Calculations on the hydrogen–gold complex (H_i–Au_Si) in diamond cubic silicon (charge +1, spin 1/2, about C1 symmetry, nucleus: Si with 4 Si at 2.34 to 2.36 Å, 6.05 Å from the atom with the most spin) with PBEsol on HSE06 geometries (remark: the isotropic part lacks core polarization) yield a ²⁹Si isotropic hf coupling (A_xx + A_yy + A_zz)/3 of -13.2 MHz and a ²⁹Si anisotropic hyperfine parameter b (with A∥ = a + 2b) of -4.26 MHz. With DD-PBE0 on HSE06 geometries, we obtain for the vacancy–silicon complex (v_N–Si_N) in beta-silicon nitride (charge -1, spin 1/2, on the N site with 3 Si at a mean 1.74 Å and the N site with 3 Si at a mean 1.74 Å, about C1 symmetry, nucleus: Si with 2 N at 1.77 Å and 2 Si at 2.17 to 2.48 Å, 3.1 Å from the atom with the most spin) (remark: this charge is never the stable one; the isotropic part lacks core polarization) a ²⁹Si isotropic hf coupling (A_xx + A_yy + A_zz)/3 of -158 MHz and a ²⁹Si anisotropic hyperfine parameter b (with A∥ = a + 2b) of -4.92 MHz. Calculations on a tungsten substitutional on silicon in 4H-silicon carbide (No. 186) (4H polytype, charge +1, spin 1/2, on the quasi-cubic site of Si, about Cs symmetry, nucleus: Si with 4 C at 1.87 to 1.91 Å, 3.06 Å from the atom with the most spin, mean of 2 alike) with DD-PBE0 on HSE06 geometries (remark: the isotropic part lacks core polarization) yield a ²⁹Si isotropic hf coupling (A_xx + A_yy + A_zz)/3 of -17.1 MHz and a ²⁹Si anisotropic hyperfine parameter b (with A∥ = a + 2b) of -0.88 MHz. With DD-PBE0 on HSE06 geometries, we obtain for a platinum substitutional on silicon in alpha-quartz silica (No. 154) (charge 0, spin 1, about C2 symmetry, nucleus: Si with 4 O at 1.61 to 1.63 Å, 3.17 Å from the atom with the most spin, mean of 2 alike) (remark: the isotropic part lacks core polarization) a ²⁹Si isotropic hf coupling (A_xx + A_yy + A_zz)/3 of 6.02 MHz and a ²⁹Si anisotropic hyperfine parameter b (with A∥ = a + 2b) of -0.31 MHz.